First-principles data

## SnGeSi$_{2}$O$_{8}$ (space group Immm, no. 71), uniaxial strain ε = +1% along [100]
rigid-ion Morse (force field) results
volume: 10 Å3/atom

## Ge$_{5}$Si$_{6}$ (space group C2/c, no. 15), at 6 GPa
DFT (PBEsol) results
volume: 16 Å3/atom

## RbCuTiN2 (space group P-4m2), +1.5% uniaxial strain along [001]
DFT (PBEsol) results
volume: 17 Å3/atom

## LaLuO$_{3}$ (lanthanum lutetium oxide) (space group P3m1, no. 156)
DFT (PBEsol) results
volume: 14 Å3/atom